Simulation summary

formula & system & functional & remark & computed mean energy of the majority-spin Nb d level in the gap (above the valence band edge) [eV] & computed bottom of the majority-spin Nb d level in the gap (above the valence band edge) [eV] & computed top of the majority-spin Nb d level in the gap (above the valence band edge) [eV] & filling of the majority-spin Nb d level in the gap [%] & share on Nb of the majority-spin Nb d level in the gap [%] \\
\hline
rutile GeO$_2$:Nb (P42/mnm) with Nb_Ge on 6.25% of Ge sites, 2.2×10²¹ cm⁻³ & non-SOC calculation, ordered array of neutral impurities, host at its undoped r2SCAN lattice constants & LAK on r²SCAN geometries & not checked against measurements & 2.43 & 2.34 & 2.50 & 100 & 80 \\